Computed values

r²SCAN predicts that Ba4AgCuO6 (space group Cmcm) has an average volume per atom of 17.7 Å^3/atom. r²SCAN predicts that austenitic Ni2MnGa has an ε″ (interband, 0.5 eV) of 7.1, an ε″ (interband, 0.75 eV) of 7.7, an ε″ (interband, 1 eV) of 11, an ε″ (interband, 1.25 eV) of 6.1, an ε″ (interband, 1.5 eV) of 7.7 and an ε″ (interband, 2 eV) of 13.